Computed values

hexagonal NiFeP (P-62m), +3.6% shear strain between [11-20] and [0001] by PBEsol+DMFT → largest persistent d-electron local moment in the paramagnet 1.177 μB, maximum short-time (τ = 0) d-shell moment 2.032 μB, quasiparticle mass enhancement 2.785
tetragonal GaAgNi2 (I4/mmm) by PBEsol+DMFT → largest persistent d-electron local moment in the paramagnet 0.048 μB, maximum short-time (τ = 0) d-shell moment 0.978 μB, quasiparticle mass enhancement 1.388
tetragonal VTiGe (I4/mmm), -0.5% uniaxial strain along [100] by PBEsol+DMFT → largest persistent d-electron local moment in the paramagnet 0.183 μB, maximum short-time (τ = 0) d-shell moment 1.853 μB, quasiparticle mass enhancement 1.242
L21 SnPd2Mn by PBEsol+DMFT → largest persistent d-electron local moment in the paramagnet 3.947 μB, maximum short-time (τ = 0) d-shell moment 4.027 μB